DFT results

According to PBE0, CaSiF6 [R-3] has a magnetic moment of 0.00 μB per atom.

According to r2SCAN, orthorhombic As2CrK2Na [#72] has a calculated band gap of 0.00 eV.

According to the free ion's multiplets, UNi4P2 [P42/mnm] has a free f ion's effective moment at 300 K of 3.7 μB.

According to PBE, hexagonal Ni3SiW2 [#194] has a formation energy of -0.30 eV per atom.

According to PBE, hexagonal HfReSi [#189] has a shear modulus of 135.2 GPa and a Young's modulus of 336 GPa.

According to HSE06, rhombohedral ClN3SZr3 [#166] has a calculated least direct gap of 2.74 eV.

According to r2SCAN, triclinic Br11Cu2Li4Na3 [#2] has a volume of 25.7 Å³ per atom.

According to r2SCAN+U, Sr2VSi2O8 [P4bm] has a density of 3.88 g/cm³ and an energy above competing phases of 21 meV/atom.

At the DD-r2SCANH with spin-orbit coupling level, monoclinic GeLi5N3 [#12] shows an excess of the least direct gap over the band gap by DD-r2SCANH of 0.01 eV.

At the HSE06 level, trigonal BaN2OW [#156] shows a calculated least direct gap of 0.73 eV.

According to PBE, wurtzite zinc oxide [#186] has a formation energy of -1.43 eV per atom. Measurements on it find a formation enthalpy of -350.5 kJ/mol (hexagonal, 298 K).

According to rev-vdW-DF2, tetragonal IIrTe [#131] has a magnetic moment of 0.00 μB per atom.